Simulation summary

InGaAl2O6 (R3), +1.6% uniaxial strain along [0001] by SevenNet-l3i5 (machine-learned potential) -> elastic strain energy 2.172 meV per atom, uniaxial stress σ (positive in tension) 4.316 GPa
AlGaP2 (Cm, #8), -2.25% strain along [010], no Poisson relaxation by PBE -> elastic strain energy 5.447 meV per atom, uniaxial stress σ (positive in tension) -3.654 GPa
L12 GaFe3, -1.6% [001] uniaxial strain by PET-OMat-S (machine-learned potential) -> elastic strain energy 0.436 meV per atom, uniaxial stress σ (positive in tension) -0.748 GPa
MnCoTe2 (Pmma), -3% biaxial strain in the (001) plane by PBEsol (remark: doubtful) -> elastic strain energy 16.62 meV per atom